Simulation summary

With WC, we obtain for Ti3N (No. 182) (remark: doubtful: the average over energy may be far from the value at the Fermi level itself, and can even change the other way) a density of states within about 0.2 eV of the Fermi energy of 0.586 states/eV per atom. Calculations on VCoFe (No. 129) with DFT (PBEsol) yield a calculated density of 8.181 g/cm³, a mean NN distance of 2.392 Å, a lattice parameter along the a axis of 2.888 Å, a c of 8.068 Å and an average nearest-neighbor distance at the 8-coordinate Co site of 2.448 Å.